First-principles data

compound; system; functional; remark; binding energy relative to 2 separated F interstitials 4.9 Å deep in amorphous SiO2 (positive for binding), with the Fermi level at the a-ZrO2 VBM [eV]; dissociation energy into 2 separate interstitial F atoms 4.9 Å into amorphous SiO2 (positive if bound), Fermi level at midgap in amorphous ZrO2 [eV]
O vacancy decorated with 2 F atoms near the amorphous ZrO2/amorphous SiO2 interface; 0.3 Å into the a-ZrO2 from interface 1; HSE06; "one site in one model; a lower structure may be missing; not checked against measurements"; 5.51; 5.51